compound & symmetry & system & observed & theory & remark & bulk modulus [GPa] \\
\hline
RuTi4Al5 & P4/mmm & - & - & PET-MAD-S 1.6 (machine-learned potential) & - & 120 \\
ZrRu3Ge2Si2 & Pm & - & - & DFT (PBEsol) & - & 172 \\
Ti4VAl3 & I4/mmm & in the Ti4VGa3 lattice & - & DFT (PBEsol) & - & 146 \\
HfSi5N8 & I-4 & - & - & GFN1-xTB (tight binding) & doubtful: the cell is unstable against strain in DFT & 189 \\
Ba3Fe2PbO9 & P-3m1 & - & - & PET-OMat-S (machine-learned potential) & - & 105 \\
SrAu2BiF8 & P-1 & - & - & SevenNet-l3i5 (machine-learned potential) & - & 33 \\
Mg2YTaO6 & R3 & - & - & MACE-MPA-0 (machine-learned potential) & - & 139 \\
Pt2Mg3 & P-3m1 & - & - & HSE06 hybrid DFT & - & 91 \\
Cu7Pb & Fm-3m & - & - & vdW-DF2 & - & 92 \\
YRh2GaPb & P4/nmm & - & - & MACE-MPA-0 (machine-learned potential) & - & 100 \\
Ca6Fe2O & Fm-3m & - & - & DFT (PBEsol) & - & 34 \\
VCoGe & P63mc & - & - & DFT (PBEsol) & - & 181 \\
Hf6ScGaN & P3m1 & - & - & DFT (PBEsol) & - & 117 \\
Lu2Si2Se7 & C2/m & - & - & MACE-MPA-0 (machine-learned potential) & - & 46 \\
Ni4Al5 & P-1 & - & - & MACE-MPA-0 (machine-learned potential) & - & 140 \\
SrEu4Mg & P4/mmm & - & - & HSE06 hybrid DFT & - & 13 \\
NaLi2AcP2 & P-3m1 & - & - & MACE-MPA-0 (machine-learned potential) & - & 51 \\
MnFeSi2 & P4/mmm & - & - & DFT (PBEsol) & - & 254 \\
CdZn7S6Se2 & P3m1 & - & - & MACE-MPA-0 (machine-learned potential) & - & 63 \\
PbS2 & P63mc & - & - & r²SCAN+rVV10 & - & 34 \\
K2AlGaS4 & C2 & - & - & DFT (PBEsol) & - & 17 \\
Hf3Pt & Pm-3n & - & - & PET-OMat-S (machine-learned potential) & - & 136 \\
Au4Cu3Hg & I4/mmm & - & - & r2SCAN meta-GGA & - & 140 \\
Al & - & - & bulk modulus = 75.2 GPa (isothermal) & r2SCAN meta-GGA & - & 93 \\
HfW2N & P4/nmm & - & - & DFT (PBEsol) & - & 294 \\
Ba2CaRuSe6 & I4/m & - & - & MACE-MPA-0 (machine-learned potential) & - & 48 \\
Co2In3 & P-3m1 & - & - & PET-OMat-S (machine-learned potential) & - & 97 \\
In4Ga2Sb3As3 & P-4m2 & - & - & PET-MAD-S 1.6 (machine-learned potential) & - & 51 \\
Ba2PdTe & R-3m & - & - & DFT (PBEsol) & - & 31 \\
LiO2Br & Cmcm & - & - & rev-vdW-DF2 & - & 31 \\
SrNiBr6 & R-3 & - & - & DFT (PBEsol) & - & 30 \\
SrRuCuZn & R3m & - & - & DFT (PBEsol) & - & 69 \\